First-principles data

hexagonal ScIrSi (P-62m) was studied in DFT-r2SCAN, where its average QTAIM atomic volume of Sc equals 10.0 Å³, its average QTAIM atomic volume of Ir equals 21.9 Å³ and its average QTAIM atomic volume of Si equals 15.0 Å³.
orthorhombic Ba4AlGe3 (Pmm2) was studied in DFT-r2SCAN, where its bulk resistivity times mean free path along the axis where the product is largest equals 481 ×10⁻¹⁶ Ω m² and its spin polarization P of the electric current equals 1 %.
Within DFT-r2SCAN, monoclinic ZnVO3F (P2_1/m) is found to have a single-crystal elastic constant C44 of 49.8 GPa, a single-crystal elastic constant C55 of 47.4 GPa, a single-crystal elastic constant C66 of 26.8 GPa, a single-crystal elastic constant C15 of -1.1 GPa, a single-crystal elastic constant C25 of -4.2 GPa and a single-crystal elastic constant C35 of -40.5 GPa.
orthorhombic Ti2TaGe6 (C222) was studied in DFT-r2SCAN, where its average QTAIM atomic volume of Ti equals 10.5 Å³, its average QTAIM atomic volume of Ta equals 15.2 Å³ and its average QTAIM atomic volume of Ge equals 17.7 Å³.
orthorhombic Zr2Pt3Ga5 (Cmc2_1) was studied in DFT-r2SCAN, where its density of states at the Fermi energy equals 0.38 per eV per atom.
monoclinic Bi2CoO5 (C2/c) was studied in r2SCAN+U, where its minimum Co–O interatomic distance equals 1.81 Å and its minimum Bi–O interatomic distance equals 2.17 Å.
Within DFT-HSE06, trigonal CuNiAlF6 (P-31c) is found to have a calculated Eg (direct) of 3.05 eV.
Within r2SCAN+rVV10, orthorhombic BaAg2AsTe4 (I222) is found to have a minimum As–Te interatomic distance of 2.69 Å, a minimum Ag–Te interatomic distance of 2.73 Å and a minimum Ba–Te interatomic distance of 3.57 Å.
triclinic KTcCl5 (P-1) was studied in r2SCAN+rVV10, where its 3p-projected electron count per K site in the occupied bands equals 6.0, its centroid of the occupied K 3p PDOS (E_VBM = 0) equals -12.17 eV, its 4d-projected electron count per Tc site in the occupied bands equals 5.1, its centroid of the occupied Tc 4d PDOS (E_VBM = 0) equals -3.07 eV, its 3p-projected electron count per Cl site in the occupied bands equals 5.4 and its centroid of the occupied Cl 3p PDOS (E_VBM = 0) equals -2.43 eV.
Within DFT-r2SCAN, tetragonal Nb5AlP2 (I4/mcm) is found to have a reflectance at 450 nm of 49 %, a reflectance at 550 nm of 54 %, a reflectance at 633 nm of 57 % and a reflectance at 650 nm of 57 %.
Within DFT-r2SCAN, tetragonal W2CuAl5 (P4/mmm) is found to have an interband ε2 at 0.5 eV of 2.5, an interband ε2 at 0.75 eV of 4.7, an interband ε2 at 1 eV of 11, an interband ε2 at 1.25 eV of 11, an interband ε2 at 1.5 eV of 13 and an interband ε2 at 2 eV of 19.
monoclinic Co(SO4)2 (C2/m) was studied in r2SCAN+U+rVV10, where its MFA critical temperature Tc equals 32 K, its Weiss temperature θW equals -32 K, its magnon energy bandwidth equals 17 meV, its maximum spin-wave velocity equals 11 km s⁻¹ and its lowest magnon velocity equals 1.2 km s⁻¹.